According to rev-vdW-DF2, Mo/N-terminated β-Mo<sub>2</sub>N(001) with adsorbed Mo(NH<sub>2</sub>)(PF<sub>3</sub>) (remark: some starts fell apart, so it may be short-lived) has a shortest bond from adsorbate Mo to surface N of 2.06 Å, a shortest bond from adsorbate Mo to surface Mo of 2.33 Å, a shortest bond from adsorbate P to surface Mo of 3.06 Å, a shortest bond from adsorbate F to surface Mo of 2.31 Å, a shortest bond from adsorbate N to surface Mo of 2.21 Å and a Mo-P bond length within the adsorbate of 2.30 Å.